crystal, system, functional, remark, centroid of the lowest minority-spin Mn d-derived conduction-band level above the VBM [eV], "lowest minority-spin conduction-band Mn d level, bottom relative to E_VBM [eV]", "top of the lowest spin-minority Mn d-derived band in the CB, measured from the VBM [eV]", filling of the lowest minority-spin Mn d level in the conduction band [%], PDOS weight on Mn of the lowest minority-spin Mn-d conduction-band level [%]
silicon (space group Fd-3m) substitutionally doped with manganese to 7.7×10²⁰ atoms/cm³ (1.56 atomic percent), "ordered doping, neutral -43m-symmetry centers, lattice parameters constrained to undoped r2SCAN values, excluding spin-orbit coupling", HSE06 on r2SCAN geometries, not checked against measurements; the valence band edge is ill-defined, 1.90, 1.90, 1.90, 0.0, 29